Calculated properties

Formula & Symmetry & Case & Functional & Result \\
\hline
hexagonal InSnSb & P6$_{3}$mc & +2.4% uniaxial strain along [0001] & PET-OMAD-S (machine-learned potential) & average volume per atom 29.1 Å³/atom \\
monoclinic Sc$_{2}$CuAl$_{3}$ & Cm & on the lattice of Y2CuAl3 & rev-vdW-DF2 & DOS within ~0.2 eV of E$_{F}$ 0.744 states/eV per atom \\
Rb2Li2SiO4 & C2/m & - & optB88-vdW & m$_{e}$* 0.37 m0 \\
cubic Sc$_{3}$ZnN & Pm$\bar{3}$m & - & PET-OMAD-S (machine-learned potential) & polycrystalline longitudinal sound velocity 6.981 km s⁻¹; polycrystalline shear wave velocity 4.109 km s⁻¹; Debye temperature (elastic) 533.0 K \\